Computed values

| Formula | Symmetry | Case | Method | Remark | Highest optical phonon frequency at Γ [cm^-1] |
|---|---|---|---|---|---|
| tetragonal ordered HgS0.8Te0.2 | I-4m2 | - | DFT-HSE06 | without LO-TO splitting | 264 |
| monoclinic SnAu2MgSe3Te | Cm | - | PET-OMat-S (machine-learned potential) | without LO-TO splitting | 268 |
| tetragonal Ni2ZrP2 | I4/mmm | (100) plane strained biaxially by +1% | DFT-PBEsol | without LO-TO splitting | 420 |
| monoclinic SnPbO3 | C2/m | - | r2SCAN+rVV10 | without LO-TO splitting | 641 |
| ZrTiV2Si2 | P4mm | - | PET-MAD-S 1.6 (machine-learned potential) | without LO-TO splitting | 404 |
| NbO | Pm-3m | +2% biaxial strain in the (110) plane | SevenNet-0 (machine-learned potential) | without LO-TO splitting | 378 |
| tetragonal PbZrHf | P4/nmm | - | DFT-r2SCAN | without LO-TO splitting | 182 |
| tetragonal ordered Cs0.5Rb0.5LiSe | P4mm | - | PET-OMat-S (machine-learned potential) | without LO-TO splitting | 334 |